Calculations on a (010) film of Al2Si2O7 (about 12 Å thick (on the ordered crystal's own axes)) with HLE17 yield a calculated minimum vertical band gap of 5.972 eV.

With PET-MAD-S 1.6 (machine-learned potential), we obtain for a (0001)-oriented surface of Ca2Mg4Zn (space group R-3m) (slab thickness = 7.4 Å) a specific surface energy of 0.7 J m⁻².

With MACE-MPA-0 (machine-learned potential), we obtain for Nb2CrRu (space group P4/mmm) (remark: without LO-TO splitting) an ω_max(Γ) of 268 cm^-1.

Calculations on a (110)-oriented surface of NbAu (space group P4/mmm) (slab thickness = 12.0 Å) with hybrid DFT (HSE06) yield a work function of 4.3 eV.

Calculations on a (11-20)-oriented surface of Mn2Fe4Co (space group R3m) (slab thickness = 3.6 Å) with DFT (r2SCAN) yield a work function of 3.8 eV.

With rMS-RPBEl, we obtain for iron monosilicide (FeSi) (space group Pm-3m) (remark: doubtful: the average over energy may be far from the value at the Fermi level itself, and can even change the other way) a density of states N(E) averaged over approximately EF ± 0.4 eV of 0.350 states/eV per atom.

Calculations on Pb substituting for Bi in Bi2CuO4 (space group P4/ncc) (1 in 8) with DFT (r2SCAN) (remark: not the ground state) yield a total spin moment ms of the cell of 3 μ_B and a largest single-site spin moment (m_max) of 0.583 μ_B.

Calculations on the (100) surface of UCuBi2 (space group P4/nmm) (9.0 Å film) with hybrid DFT (HSE06) (remark: not the ground state) yield a work function of 3.9 eV.

Calculations on Ti2Te3 (space group C2/m) with DFT (r2SCAN) yield a cell volume per atom of 25 A^3/atom.

With HISS, we obtain for a (100)-oriented surface of Mg4MnSTe4 (space group I-4) (slab thickness = 9.8 Å) a CBM depth below vacuum of 3.8 eV.

With SCAN, we obtain for IrAl6Si2 (space group P31m) (remark: doubtful) a density of states N(E) averaged over approximately EF ± 0.4 eV of 0.255 states/eV per atom.

With DFT (PBEsol), we obtain for Ru4Ta3NbC6 (space group P1) an E_form of -0.2 eV/atom.

Calculations on Zr2PtPdCu2In2 (space group P-4m2) with TM yield a density of states N(E) averaged over approximately EF ± 0.4 eV of 0.414 states/eV per atom.

Calculations on InAlPSb (space group P2221) with LC-ωPBE yield a K0 of 77 GPa.

With SOGGA11, we obtain for Re_Mo in VMoC (space group P3m1) (with 11.1% rhenium) a density of states N(E) averaged over approximately EF ± 0.4 eV of 0.536 states/eV per atom.

With DFT (PBEsol), we obtain for a (100)-oriented surface of LuAgTe2 (space group P-421m) (slab thickness = 10.3 Å) a CBM depth below vacuum of 4.7 eV.

Calculations on a (100) film of MgNi2Si2 (about 11 Å thick (on the ordered crystal's own axes)) with DFT (r2SCAN) yield a work function of 4.7 eV.

With r2SCAN+SOC, we obtain for Zr3SiN (space group Cmcm) a cell volume per atom of 17 A^3/atom.

Calculations on Ge_Bi in Ce3Pt3Bi4 (space group I-43d) (1 in every 16 substituted) with DFT (PBEsol) yield a length of lattice vector a of 9.877 angstrom, an average distance from the dopant site to its 3 nearest neighbors of 2.565 angstrom and an atomic volume change ΔΩ/Ω0 of -0.914 %.

Calculations on Au_i[0] in ditantalum pentoxide (Ta2O5) (space group Cmmm) (28-atom supercell, elemental reference states) with DFT (r2SCAN) yield a formation enthalpy of 3.6 eV.

Calculations on a (001) film of TaMoB (about 8 Å thick (on the ordered crystal's own axes), with W for the outermost Mo) with DFT (PBEsol) yield a work function of 4.0 eV.

With PET-OMAD-S (machine-learned potential), we obtain for a (100)-oriented surface of Cu2InGaSe2Te2 (space group C2) (slab thickness = 5.9 Å) a specific surface energy of 0.5 J m⁻².

Calculations on NiAs-type aluminium arsenide (space group P63/mmc) with MACE-MPA-0 (machine-learned potential) yield an elastic tensor component C44 of 36.91 GPa, a Hill-averaged Poisson ratio of 0.313, a polycrystalline longitudinal elastic wave velocity vl of 5.290 km s⁻¹, a transverse wave speed cT in a polycrystalline solid of 2.762 km s⁻¹ and a Debye temperature from elastic constants of 347.5 K. In experiments on AlAs (F-43m), the Poisson's ratio is 0.27 and the longitudinal speed of sound is 5.7 km/s (approximate, derived from GaAs/AlAs superlattice line frequencies with elastic model, along growth axis, Raman folded acoustic phonons). In experiments on AlAs (sphalerite, F-43m), the Debye temperature is 400 K.

With DFT (r2SCAN), we obtain for a (110)-oriented surface of ordered NiGa0.8Al0.2 (space group P4/mmm) (slab thickness = 8.2 Å) a mean nearest-neighbour (NN) spacing of 2.432 angstrom, a separation of the film's two opposite outermost atomic planes of 6.450 angstrom and a shortest interatomic contact of 2.372 angstrom.

With DFT (r2SCAN), we obtain for Sc8Ir2CuAu3In2 (space group Pm) a cell volume per atom of 19 A^3/atom.

Calculations on CsRb3Pd2H4 (space group Amm2) with DFT (r2SCAN) yield a K0 of 16 GPa.

With rev-vdW-DF2, we obtain for Nb5Se4 (space group I4/m) a density of states N(E) averaged over approximately EF ± 0.4 eV of 0.559 states/eV per atom.

Calculations on a (110)-oriented surface of V2MoSi (space group Ama2) (slab thickness = 7.7 Å) with DFT (r2SCAN) yield a mean nearest-neighbour (NN) spacing of 2.399 angstrom, a separation of the film's two opposite outermost atomic planes of 6.304 angstrom and a shortest interatomic contact of 2.278 angstrom.

Calculations on Sb2SnTe3Se2 (space group P1) with rev-vdW-DF2 yield an E_form of -0.1 eV/atom.

With hybrid DFT (HSE06), we obtain for a (010)-oriented surface of CoSn4 (space group Ccce) (slab thickness = 11.5 Å) (remark: doubtful: it includes the strain energy of another functional's geometry) a specific surface energy of 0.6 J m⁻².

Calculations on H_O in cubic uranous oxide (1 in every 16 substituted) with hybrid DFT (HSE06) (remark: doubtful: the cells may be in different spin or electronic states, so their differences needn't come from the stated change) yield a density of states N(E) averaged over approximately EF ± 0.4 eV of 0.168 states/eV per atom and a spin polarization around the Fermi energy of 97.20 %.

Calculations on Zn_V in V3Co (space group Pm-3n) (1 in every 24 substituted) with SG4 yield a density of states N(E) averaged over approximately EF ± 0.4 eV of 1.005 states/eV per atom.